Computed values

Q: What does r2SCAN+rVV10 give for LiBiBr4 (C2/m)?
A: The E<sub>f</sub> is -1.10 eV/atom.

Task: estimate the DFT (PBEsol) result for Hf<sub>4</sub>Sn<sub>2</sub>CN (P-3m1, no. 164).
Answer: E<sub>f</sub> -0.99 eV/atom

Q: What does r2SCAN+rVV10 give for SnSi<sub>2</sub>O<sub>6</sub> (C2/c, no. 15)?
A: The E<sub>f</sub> is -2.63 eV/atom.

Task: estimate the r2SCAN+rVV10 result for Ag8In7TcTe8Se8 (C2).
Answer: E<sub>f</sub> -0.32 eV/atom

Task: estimate the r2SCAN meta-GGA result for KWN<sub>2</sub> (I-42d, no. 122).
Answer: E<sub>f</sub> -0.54 eV/atom

Task: estimate the r2SCAN meta-GGA result for Cu<sub>4</sub>HfTe<sub>4</sub> (P-43m, no. 215).
Answer: E<sub>f</sub> -0.35 eV/atom

Task: estimate the r2SCAN meta-GGA result for cubic Ag2O (Pn-3m).
Answer: E<sub>f</sub> -0.15 eV/atom
Measurements on Ag2O (Pn-3m) find a formation enthalpy of -0.1073 eV/atom (298.15 K).

Task: estimate the r2SCAN meta-GGA result for Sc3Si2 (P4/mbm).
Answer: E<sub>f</sub> -0.77 eV/atom

Q: What does DFT (PBEsol) give for Ti6Ni16Si7 (Fm-3m)?
A: The E<sub>f</sub> is -0.77 eV/atom.

Task: estimate the r2SCAN meta-GGA result for Ti3ON (Imm2).
Answer: E<sub>f</sub> -1.94 eV/atom

Q: What does r2SCAN meta-GGA give for ScZr<sub>4</sub>N<sub>5</sub> (I4/m, no. 87)?
A: The E<sub>f</sub> is -2.01 eV/atom.

Task: estimate the r2SCAN meta-GGA result for NiPdSi<sub>2</sub> (P2<sub>1</sub>/m, no. 11).
Answer: E<sub>f</sub> -0.47 eV/atom

Task: estimate the HSE06+D3 result for SrZnOTe (P63mc).
Answer: E<sub>f</sub> -1.79 eV/atom

Task: estimate the r2SCAN meta-GGA result for Nb<sub>3</sub>ZnN (Cmcm, no. 63).
Answer: E<sub>f</sub> -0.67 eV/atom

Task: estimate the DFT-LDA result for α-tantalum hemicarbide (P-3m1, no. 164).
Answer: E<sub>f</sub> -0.65 eV/atom
Experimentally, Ta2C (P-3m1) has a formation enthalpy of -210 kJ/mol (298.15 K).

Q: What does r2SCAN+rVV10 give for Ho<sub>6</sub>P<sub>5</sub> (C2/m, no. 12)?
A: The E<sub>f</sub> is -1.72 eV/atom.